Simulation summary

Fr2GeF6 (Fm-3m) | DFT-HSE06 | computed VBM–CBM gap: 8.23 eV
thallium silver selenide (TlAgSe) (Pnma) | HSE06 with spin-orbit coupling | computed VBM–CBM gap: 1.00 eV